Within GGA-PBEsol, InHBr(001) surface (C2/m, no. 12) (17.9 Å film) is found to have a z_max − z_min of the slab's atomic positions of 15.93 Å and a minimum nearest-neighbour distance of 0.763 Å.